First-principles data

Compound	Space group	System	Theory	Result
Ca<sub>2</sub>PdPb	Fm-3m, No. 225	-	PBE	density 6.27 g/cm³; energy above competing phases 73 meV/atom; cohesive energy 3.16 eV/atom; states at Fermi level 0.59 per eV per atom
SrUF<sub>6</sub>	P4<sub>2</sub>/m, No. 84	-	r²SCAN+rVV10	density 6.05 g/cm³; cohesive energy 5.79 eV/atom
Cs<sub>2</sub>Ac<sub>3</sub>SbTe<sub>4</sub>	R-3m, No. 166	-	r²SCAN+rVV10	density 5.94 g/cm³; energy above competing phases 2 meV/atom; cohesive energy 4.31 eV/atom
LiCa<sub>2</sub>H<sub>4</sub>	I4/mmm, No. 139	-	r2SCAN	density 1.85 g/cm³; energy above competing phases 105 meV/atom; states at Fermi level 0.21 per eV per atom
lacunar spinel GaNb<sub>4</sub>Se<sub>8</sub>	-	-	PBE	density 6.10 g/cm³; energy above competing phases 12 meV/atom; cohesive energy 4.79 eV/atom; states at Fermi level 0.64 per eV per atom
YIr<sub>2</sub>BeB	F222, No. 22	-	PBE	density 10.62 g/cm³; energy above competing phases -13 meV/atom; cohesive energy 6.46 eV/atom; states at Fermi level 0.23 per eV per atom
Fe<sub>3</sub>Ge<sub>2</sub>Sb	P6/mmm, No. 191	-	r2SCAN	density 7.59 g/cm³; energy above competing phases 105 meV/atom; cohesive energy 3.99 eV/atom; states at Fermi level 0.30 per eV per atom
CsPb<sub>2</sub>ScO<sub>6</sub>	P-31m, No. 162	-	r²SCAN+rVV10	density 5.65 g/cm³; energy above competing phases 82 meV/atom; cohesive energy 4.63 eV/atom
BaRu<sub>2</sub>Sb<sub>2</sub>	I4/mmm, No. 139	no spin	r2SCAN	density 7.86 g/cm³; cohesive energy 4.47 eV/atom; states at Fermi level 0.32 per eV per atom
Li<sub>6</sub>ZnGe<sub>2</sub>	P-6m2, No. 187	no spin	r2SCAN	density 3.15 g/cm³; cohesive energy 2.43 eV/atom; states at Fermi level 0.12 per eV per atom
CuCoP<sub>2</sub>O<sub>7</sub>	P1, No. 1	-	r²SCAN+U	density 4.08 g/cm³
SrBeF<sub>4</sub> (strontium fluoroberyllate)	Fddd, No. 70	-	r²SCAN+rVV10	density 3.62 g/cm³; cohesive energy 5.49 eV/atom